Compound  Case  Method  Remark  ¹⁷O quadrupolar coupling constant C_Q [MHz]  EFG asymmetry parameter η
InGaZnO₄ in the amorphous state  O atom (neighbours Ga at 1.86 Å (which has 5 O), Ga at 1.88 Å (5 O), Zn at 1.89 Å (4 O); 2.9 Å from the defect) at an O vacancy holding one H (charge -1; as H on metal; the missing O was bonded to 1 In, 2 Ga and 1 Zn; nearest metals Zn at 1.8 Å, Ga at 2.2 Å, Ga at 2.4 Å, In at 2.5 Å and Ga at 2.9 Å)  LAK on r²SCAN geometries  such values missed their lab check; a learned potential made the glass; it may ionize in a larger cell; metals trap two of the electrons, and in HSE06 such forms are almost never as stable as charge +1; includes a lasting rearrangement of the glass  3.70  0.30